| Compound | Symmetry | Case | Method | Remark | Result |
|---|---|---|---|---|---|
| hydroxyl-covered α-Al2O3(0001) surface bearing 15.3 bridging OH groups nm⁻² | - | reaction O-H* + Cu(hfac)2 → O-Cu(hfac)* + Hhfac (first ligand exchange), 1.37 nm² cell | ωB97M-V//r2SCAN+rVV10 | not checked against measurements | pre-reaction adsorption energy, negative when bound -2.13 eV; reaction energy from separated reactants to separated products 0.26 eV; E_rxn at the most stable site found (separated products vs. separated reactants) -0.27 eV; energy change from separated reactants to products still adsorbed on the surface -0.95 eV; E_des of the gaseous product 1.21 eV |
| gas-phase dissociation CoCp(CO)(thf) → CoCp(CO) + THF | - | thf: tetrahydrofuran | ωB97M-V//ωB97X-D3(BJ) | not checked against measurements; the double hybrid and the other functionals disagree; a ground state's spin is unsure | ΔE_diss(0 K) 0.50 eV |
| Mo interstitial in a-Al2SiO5 | - | mean over cells' lowest sites | HSE06 on r2SCAN geometries | not checked against measurements; a learned potential made the glass | ε(+3/+2) − Ev 2.13 eV; ε(+2/0) − Ev 3.75 eV |
| In-Ga-O in the amorphous phase (In:Ga at. ratio 3:1) | - | In atom (bonded to 6 O; 3.06 Å from the defect) at interstitial H (charge +1; as a hydroxyl; nearest metals Ga at 2.4 Å, In at 2.6 Å, In at 2.7 Å, In at 2.8 Å and In at 3.1 Å) | HSE06 on r2SCAN geometries | such values missed their lab check, which had only other elements; a learned potential made the glass | ¹¹⁵In NQCC (C_Q) 139 MHz |
| hydroxylated monoclinic ZrO2(-111), with 4.5 bridging OH per nm² | - | surface O atom (bonded to 3 Zr, and to Si of the adsorbate; 0.7 Å below the adsorbate-free surface's top heavy atom) beside intact adsorbed SiCl4, coverage 0.75 per nm² | r2SCAN+rVV10 | partly dissociated, with a bond stretched by over 18%; a bond of the surface opens | min. O-Zr bond distance 2.28 Å; longest O-Zr bond distance 2.50 Å; bond length between surface O and adsorbate Si 1.74 Å |
| Sc-terminated ScSi(010) with one Si atom 2.1 Å below the surface replaced by Ru | - | axes c < a < b | BEEF-vdW on rescaled rev-vdW-DF2 geometries | the same calculation in rev-vdW-DF2 missed its lab check on pure metals; run without spin, though it may be magnetic | Ru-for-Si substitution energy vs. solid ruthenium and silicon 1.12 eV |
| 4H-SiC | P63mc | N on C's site next to a vacancy of C, on the hexagonal site of C and the quasi-cubic site of C, net spin 0 μB at charge +3 and 1 μB at charge +2, in a metastable form at charge +2 | DFT-r2SCAN | the pair isn't bound at some charges; this method missed its lab check | ε(+3/+2) − Ev 0.71 eV; Ec − ε(+3/+2) 1.89 eV |
| Au impurity in the Σ17 (410)/[001] symmetrical tilt grain boundary of fcc Cu | - | one solute atom per 0.79 nm² | DFT-r2SCAN | not checked against measurements | free-surface segregation energy, ΔE_seg^FS, relative to substitutional solute in bulk Cu, for the lowest-energy site on either fracture surface (negative = segregation favored) -0.69 eV |
| non-crystalline In–Ga–Zn oxide with [In]:[Ga]:[Zn] = 2:1:3 | - | O atom (neighbours Ga at 1.95 Å (which has 5 O), Zn at 2.11 Å (3 O), In at 2.34 Å (5 O), In at 2.36 Å (6 O), In at 2.46 Å (5 O); 2.1 Å from the defect) at an O vacancy (charge 0; the missing O was bonded to 2 In and 1 Zn; nearest metals Zn at 1.3 Å, In at 2.1 Å, In at 2.2 Å, Ga at 2.9 Å and Ga at 3.0 Å) | LAK on r2SCAN geometries | such values missed their lab check; a learned potential made the glass; the sign means little, as η is near 1 | oxygen-17 quadrupolar coupling C_Q -2.13 MHz; quadrupolar asymmetry parameter ηQ 0.82 |
| ScAl | Pm-3m | freestanding 1.91 nm thick membrane with (110) surface orientation, made, 8 atomic layers, 300 K, current along [1-10] | PBEsol on rescaled r2SCAN geometries | not checked against measurements | Sharvin conductance per unit width 9.38 G₀/nm; ballistic electrical conductance divided by cross-section area 0.384 ×10¹⁵ S/m²; conductance per unit cross section relative to bulk in the ballistic limit 1.01; electrical conductivity normalized to the bulk value for the same constant relaxation time 0.758 |
| clean (110) facet of RuO2 | - | ordered monolayer of the thiol C4H10S (R-SH → RS* + H*, R = butyl, H* on a surface anion) | BEEF-vdW on rev-vdW-DF2 geometries | this kind of calculation missed its lab check; r2SCAN+rVV10's magnetism here may be an artefact; at one density or more, without spin, though the layer may be magnetic | grafting density giving the lowest per-molecule energy (of 2.55, 3.4 and 5.1) 2.55 molecules/nm² |
| wurtzite GaN | - | Fe_Ga–Be_i pair, charge +1, Cs symmetry, local vibrational mode: the 3rd highest of 7, in a phonon gap | RPBE at r2SCAN's lattice | its lab check passed, but had no case like this | wave number within the harmonic approximation 485 cm^-1 |